First-principles data

formula	system	method	remark	result
free-standing (110) slab of monoclinic (P21/c) ZrO2 with 8 cation layers	with 1 HF taken up on each face per 39 Å² cell	r2SCAN+rVV10	not checked against measurements	surface stress component parallel to the 5.29 Å lattice vector (positive = tensile) -1.45 N/m; in-plane surface stress normal to the 5.29 Å lattice vector (positive = tensile) 0.56 N/m; shear surface stress abs(f12) (axis 1 along the 5.29 Å lattice vector) 0.09 N/m
V_O with added Cl near the a-SiO2/a-InGaZnO4 interface (model 2)	1.7 Å into the amorphous SiO2 from interface 1	HSE06	one site in one model	net spin polarization N↑ − N↓ in charge state 0 1 μB; shortest bond distance from the Cl atom, to a neighbouring Si, charge state 0 2.031 Å; atomic charge of Cl in the intrinsic atomic orbital basis, charge state 0 -0.27 e; Hirshfeld spin on the main spin-bearing atom, Si, q = 0 0.57 μB
a free-standing (10-10) film of 6 cation layers cut from wurtzite (P63mc) ZnO	2×1 cell, with 2 NH3 taken up on each face per 34 Å² cell	r2SCAN+rVV10	not checked against measurements	mean nearest-neighbor cation–anion distance in cation layer 1 from the surface (two-face average) 1.976 Å; mean nearest-neighbor cation–anion distance in cation layer 2 from the surface (two-face average) 1.970 Å; mean nearest-neighbor cation–anion distance in cation layer 3 from the surface (two-face average) 1.969 Å
free-standing (-111) slab of monoclinic (P21/c) HfO2 with 6 cation layers	bare, doped with 1 N for O and 1 F for O per 44 Å² cell, dopants in the second cation layer	LDA on r2SCAN+rVV10 geometries	not checked against measurements	solution energy (taking up HF and NH3 and giving off H2O) 1.546 eV per N; change in the vacuum level difference across the slab relative to the undoped slab (surface closer to the dopants minus surface farther away) 0.08 eV